DFT results

Q: What does r2SCAN molecular dynamics give for the recoil ejection of GeH2 from the surface of hydrogen-terminated Si<sub>0.5</sub>Ge<sub>0.5</sub> (100)-(2×1) with singly capped dimer atoms, modified by adding 3.3 × 10¹⁴ cm⁻² of HCl (recoil: 5.147 eV to whole GeH<sub>2</sub>, direction: outward normal, Ge-Ge bonds to surface: 2, depth of group's Ge below highest atom: 3.37 Å, cell: 1.22 nm², temperature: 0 K, one trajectory)?
A: The mag. moment on the GeH<sub>2</sub> (atomic spheres, 16.19 fs) is 0.00 μB, the mag. moment on the GeH<sub>2</sub> (atomic spheres, 31.59 fs) is 0.00 μB, the mag. moment on the GeH<sub>2</sub> (atomic spheres, 53.43 fs) is 0.00 μB, the mag. moment on the GeH<sub>2</sub> (atomic spheres, 92.95 fs) is 0.00 μB, the mag. moment on the GeH<sub>2</sub> (atomic spheres, 147.29 fs) is 0.00 μB and the mag. moment on the GeH<sub>2</sub> (atomic spheres, 197.07 fs) is 0.00 μB.